First-principles data

Crystal & System & Method & Remark & Optical dielectric constant along the a axis & High-frequency relative permittivity ε$_{∞}$ in the b direction & Clamped-ion dielectric constant in the c direction \\
\hline
Sr$_{4}$Ti$_{3}$O$_{10}$ in the Ruddlesden-Popper structure with 4 substitutional Pb on the Sr sublattice per 2-formula-unit cell & most stable ordering found, fully relaxed to zero stress, space group P1, a ≤ b in the undistorted Ruddlesden-Popper cell & LDA & the same calculation in PBEsol on the r2SCAN+rVV10 structure missed its lab check & 7.00 & 6.56 & 6.83 \\